Computed values

1. clean Ru(0001), HfCl4 adsorbed on a full inhibitor layer of ethanethiol (bound by EtSH → C2H5S* + ½ H2; 6.3 per nm²), 1.57 nm² cell: rev-vdW-DF2//r2SCAN+rVV10 (remark: not checked against measurements) molecular adsorption energy (negative if bound) -0.27 eV
2. the reaction CN* → C* + N* on Mo(110) precovered with 10.7 O per nm², 1.12 nm² cell: RPBE//rev-vdW-DF2 (remark: the layer has a lower arrangement that the search missed; the barrier may be far too high, as the path may not begin at the reactant's lowest pose; the surface itself rearranges; the layer rearranges into a higher form than its reference, and a lower one may exist) activation barrier from the adsorbed reactant 1.74 eV, energy of the transition state less that on the clean surface, both relative to the gas 1.18 eV
3. the reaction SiH2CH3* → CH3* + SiH2* on Si-terminated hexagonal MoSi2(10-11): rev-vdW-DF2 (remark: the barrier may be far too high, as the path may not begin at the reactant's lowest pose) C-Si distance in the transition state (breaking bond) 2.12 Å, magnitude of the transition state's imaginary frequency (rigid slab) 194 cm-1, net Bader charge on the adsorbate in the transition state -0.19 e, zero-point correction to the forward barrier -0.01 eV
4. In-Ga-Zn oxide (amorphous, 1:2:1 metal atomic ratio), O atom (bonded to 2 In, 1 Ga and 1 Zn; 3.83 Å from the defect) at an O vacancy holding one H (charge -1; as H on metal; the missing O was bonded to 2 In and 1 Ga; nearest metals Ga at 1.6 Å, In at 1.9 Å, In at 2.3 Å, In at 3.2 Å and Zn at 3.3 Å): HSE06 on r2SCAN geometries (remark: such values missed their lab check; a learned potential made the glass; metals trap two of the electrons, and in HSE06 such forms are almost never as stable as charge +1) quadrupole coupling C_Q of ¹⁷O -3.78 MHz
5. clean W(110), reaction Hf(NMe2)4 → C8H23HfN4* + H* (by C-H scission; Hf(NMe2)4 = tetrakis(dimethylamido)hafnium) at a full inhibitor layer of ethanethiol (bound by EtSH → C2H5S* + ½ H2; 6.1 per nm²), less one molecule per cell,, 1.48 nm² cell, gas at 10 Pa: transition-state theory on optB88-vdW//r2SCAN+rVV10 (remark: not checked against measurements; the inhibitors move aside, over an unknown barrier; with estimated vibrations) Arrhenius activation energy of the reaction from the adsorbed state (250 °C) 0.82 eV, log10 of the rate constant of the reaction from the adsorbed state in s⁻¹ (250 °C) 0.6, log10 of the reverse rate constant in s⁻¹ (250 °C) 3.9, log10 of the reaction probability per collision (250 °C) -12.7
6. polar orthorhombic (Pca21) HfO2, clamped to the polar phase's (001) plane at +2% biaxial strain, in its own lowest orientation: HSE06 on r2SCAN+rVV10 geometries (remark: not checked against measurements) energy relative to the polar Pca21 film -10.2 meV per formula unit
7. initially bare Si(100), with buckled dimers (p(2×2)), after adsorbing 6.8 F per nm², 1.18 nm² cell: r2SCAN+rVV10 (remark: from a provisional projection) mean F-Si ICOHP (added F bonded to 1 Si) -8.17 eV, mean F-Si bond order ICOBI (added F bonded to 1 Si) 0.67
8. ordered Hf0.5Zr0.5O2 (Pc), lanthanum replacing hafnium (La_Hf), polar orthorhombic phase, Hf and Zr in alternate (001) planes, charge +1, spin 1, about C1 symmetry, nucleus: Hf with 7 O at 2.01 to 2.24 Å, 2.2 Å from the atom with the most spin: HSE06 (remark: a lower, rearranged state exists; the defect's images may have set the spin's place) net spin on the atom (in its Voronoi cell) -0.018 electrons, net s spin on the atom (in its PAW sphere) -0.001 electrons, net p spin on the atom (in its PAW sphere) -0.001 electrons, net d spin on the atom (in its PAW sphere) -0.018 electrons
9. CHCCHCCH adsorbed on the Al/Co-terminated CoAl(110) surface: rev-vdW-DF2 net Bader charge on the adsorbate -2.23 e, work function change on adsorption (one adsorbate per 0.91 nm²) -0.60 eV, highest harmonic wavenumber of the adsorbate 3008 cm-1
10. reaction intermediate of HfI4 + Al(CH3)2Cl → HfClI3 + Al(CH3)2I (ligand exchange, gas phase), singlet, with both the old and the new bonds: ωB97X-D3(BJ) Al-I distance (bond that the reaction forms) 2.66 Å, Al-I Mayer bond order (bond that the reaction forms) 0.55
11. TiBr4 + Si2H6 → TiHBr3 + SiH3SiH2Br TS (ligand exchange, gas phase), singlet path: ωB97X-D3(BJ) Ti-Br distance (breaking bond) 2.50 Å, Ti-Br Mayer bond order (breaking bond) 0.74, Si-H distance (breaking bond) 1.68 Å, Si-H Mayer bond order (breaking bond) 0.38, Ti-H distance (forming bond) 1.75 Å, Ti-H Mayer bond order (forming bond) 0.51
12. α-cristobalite SiO2 (101) with silanol number αOH = 4.9 nm⁻² (single silanols), C atom (in C6H15HfO3; bonded to H, O and 2 C; one of 2 alike) of the adsorbed product of the step O-Hf(OiPr)3* + H2O → O-Hf(OH)(OiPr)2* + iPrOH (earlier: Hf(OiPr)4 monomer binds at O-H and loses OiPr as iPrOH), coverage 0.61 per nm²: r2SCAN ΔSCF on r2SCAN+rVV10 geometries (remark: its lab check passed, but had no case like this; the product may have lower forms) core-level C 1s binding energy (from the vacuum level of the adsorbate-free surface, calibrated to one measured line) 291.99 eV
13. gas-phase dissociative electron attachment e⁻ + InCl3(OMe2) → InCl3⁻ + Me2O: PBE0-D3(BJ)//ωB97X-D3(BJ) (remark: not checked against measurements) thermochemical threshold energy at 0 K -1.48 eV
14. amorphous InGaZnO4 of low density (5.53 g/cm³), Zn atom (bonded to 5 O; 3.06 Å from the defect) at interstitial H (charge -1; as a hydroxyl; nearest metals Zn at 2.3 Å, Zn at 2.4 Å, Ga at 3.0 Å, In at 3.0 Å and Zn at 3.0 Å): r2SCAN (remark: such values missed their lab check; a learned potential made the glass; metals trap two of the electrons, and in HSE06 such forms are almost never as stable as charge +1; includes a lasting rearrangement of the glass) quadrupole coupling C_Q of ⁶⁷Zn -26.0 MHz, field-gradient asymmetry η 0.71
15. Mo on W's site in amorphous Ru46W28N26, mean over sites: PBEsol on r2SCAN geometries (remark: not checked against measurements; a learned potential made the glass; only 2 sites gave a value; sites were chosen for an easy hop of the host's atom) binding energy to a neighbouring W vacancy (positive if they attract) -0.04 eV, barrier to hop into a neighbouring W vacancy 1.09 eV, activation energy of the vacancy hop relative to W's own (barrier difference less binding) -0.16 eV
16. the gas-phase dissociation GaMeI2 → GaMeI + I: ωB97M-V//ωB97X-D3(BJ) (remark: not checked against measurements) bond dissociation energy at 0 K 2.99 eV
17. unpassivated clean AlN(10-10) surface, reaction Ga(CH3)3(g) → Ga(CH3)2* + CH3* (dissociative adsorption; Ga(CH3)2 goes to the N atom and CH3 to the Al atom) at two bonded surface atoms (bare Al and bare N), 1.23 nm² cell: r2SCAN+rVV10 (remark: not checked against measurements) reaction energy (from the separated reactants to the product) -2.51 eV
18. Si vacancy near the interface of SiO2 on 4H-SiC(11-20), 6.8 Å into the 4H-SiC from interface 2, at a site bonded to 4 C: HISS (remark: one site in one model; shallow levels aren't counted; the defect moves or rebonds away from this site) stable charge with the Fermi level at the VBM of 4H-SiC 2 e, stable charge with the Fermi level at the CBM of 4H-SiC -3 e
19. O at the coincidence interface of Mo(110) with TiN(001), one solute atom per 0.84 nm², matched at 12:10 surface cells, rotated by 26.2°, TiN strained by -1.9% and -4.1%: RPBE (remark: the same calculation in r2SCAN missed its lab check; an idealized interface, with no sites tried inside the TiN; the fracture surfaces are metastable) Rice-Wang change in the work of separation per solute atom (negative if embrittling) (solute on the TiN fracture surface) -0.83 eV
20. bare Si0.5Ge0.5(100), with buckled dimers (p(2×2)), etch step (*Ge)2(*SiBr)GeBr → (*Ge)2GeBr2 + *Si (Br moving from its neighbour; once the site has reacted with 1 Br2), 1.22 nm² cell: RPBE//r2SCAN+rVV10 (remark: not checked against measurements; one random arrangement of the alloy; other bonds change too; the product isn't quite the equation's) reaction energy 0.32 eV
21. splitting of SiH3CH3* into CH3* and SiH3* on the C54-TiSi2(111) surface with silicon as the outermost layer: harmonic transition-state theory on optB88-vdW//rev-vdW-DF2 (remark: the same calculation in rev-vdW-DF2 missed its lab check on barriers) log10 of the forward rate constant in s⁻¹ (200 °C) 2.4, log10 of the forward rate constant in s⁻¹ (300 °C) 4.0, log10 of the forward rate constant in s⁻¹ (400 °C) 5.2, log10 of the backward rate constant in s⁻¹ (300 °C, per site at unit coverages) 5.9, log10 of the reaction probability per collision from the gas (300 °C) -8.2
22. NiAl (CsCl structure) Σ3 (111)[1-10] STGB containing Co substituted for Al, 1.76 solute atoms per nm²: r2SCAN + Landauer transport (remark: this method missed its lab check on pure metals' clean boundaries; what a magnetic solute adds depends strongly on the functional; may not be converged) specific resistance added to the clean boundary's 0.209 fΩ m², specific resistance 0.908 fΩ m², mean electron reflection probability 49.5 %, Landauer conductance per area 0.5452 ×10¹⁵ S/m²
23. an extra Rh atom in amorphous WSi2, relaxed from the largest voids, mean over sites: PBEsol on r2SCAN geometries (remark: not checked against measurements; a learned potential made the glass) solution energy (against bulk Rh) -2.01 eV
24. gas-phase dissociation Al(acac)3⁺ → Al(acac)2 + acac⁺ (rearranged), acac: acetylacetonato: ωB97M-V//ωB97X-D3(BJ) (remark: not checked against measurements) dissociation energy at 0 K 5.31 eV
25. vacuum-separated HfO2 (001) slab containing 6 cation planes and constructed from the non-centrosymmetric orthorhombic structure (space group Pca2_1), polar axis c, 1×2 cell, with 2 × (OH⁻ added on the positive face and H⁺ added on the negative face), doped with 1 Ta for Hf and 1 N for O per 52 Å² cell, dopants in the outermost cation layer at the polarization's negative face: PBEsol on r2SCAN+rVV10 geometries (remark: not checked against measurements; includes a lasting rearrangement of the host) solution energy (taking up monoclinic TaON and giving off monoclinic HfO2) -0.624 eV per Ta
26. molybdenite (molybdenum disulphide) (P63/mmc), chlorine–hydrogen complex (Cl_S–H_i), 2H polytype, at the measured lattice, charge 0, Cs symmetry, local vibrational mode: the 2nd highest of 5, a bend or wag of H across its bonds to Mo and Cl: r2SCAN isotope shift of the harmonic wavenumber (D in place of the defect's H) -198.5 cm-1, harmonic H/D wavenumber ratio (D in place of the defect's H) 1.368
27. β-silicon nitride, iridium replacing silicon (Ir_Si), net spin 0 μB at charge -3 and 1 μB at charge -4: HSE06 (remark: an unsure charge correction; such energies were too low in their lab check) vertical emission energy if radiative (electron capture at charge -3) 0.17 eV, vertical photoionization energy (electron release from charge -4) 2.45 eV, vertical emission energy if radiative (hole capture at charge -4) 3.32 eV, vertical photoionization energy (hole release from charge -3) 5.60 eV
28. unsupported (111) nanosheet comprising 4 cationic layers of orthorhombic Pbcn-ZrO2, indexed on a 5.0 × 5.6 × 5.2 Å cell, bare: one-shot HSE06 on r2SCAN+rVV10 orbitals and geometries (remark: not checked against measurements; the Pbcn crystal isn't quite a minimum; it may have no barrier to the lower form; only metastable; the k-mesh can miss a band edge) ionisation energy (mean of both faces) 7.80 eV, electron affinity (mean of both faces) 2.14 eV, theoretical band gap (counting any surface states) 5.7 eV
29. a Ge dangling bond (backed by two Ge and one O) near the interface of GeO2 on Ge(001), 0.9 Å into the Ge from interface 1, total charge 0, reaction: Ge• + H2O → Ge-OH + H: RPBE (remark: one path at one site in one model; the released atom ends up bonded, not free; an end point may not be fully relaxed; more than one step, with one saddle converged; the path dips below its start; not checked against measurements) forward barrier 1.52 eV
30. gaseous CCl, name: chloromethylidyne radical: binary-encounter-Bethe (BEB) theory on Hartree-Fock orbitals with an ωB97M-V threshold (remark: not checked against measurements) total electron-impact ionization cross section at 70 eV 4.89 Å², total electron-impact ionization cross section at 100 eV 4.74 Å², total electron-impact ionization cross section at 200 eV 3.71 Å², total electron-impact ionization cross section at 500 eV 2.15 Å², total electron-impact ionization cross section at 1000 eV 1.30 Å²
31. the gas-phase reaction SnMeF3 → SnMeF2 + F: a collision-limit estimate on ωB97M(2)//PBE0-D3(BJ) (remark: not checked against measurements) log10 of an upper bound on the high-pressure rate constant in s⁻¹ (200 °C) -35.1, log10 of an upper bound on the high-pressure rate constant in s⁻¹ (300 °C) -25.9, log10 of an upper bound on the high-pressure rate constant in s⁻¹ (400 °C) -19.4
32. transition state of the gas-phase abstraction Si(CH3)3(N(CH3)2) + CH3 → Si(CH2)(CH3)2(N(CH3)2) + CH4, doublet path: ωB97X-D3(BJ) C-H distance (breaking bond) 1.31 Å, C-H Mayer bond order (breaking bond) 0.52, C-H distance (forming bond) 1.38 Å, C-H Mayer bond order (forming bond) 0.51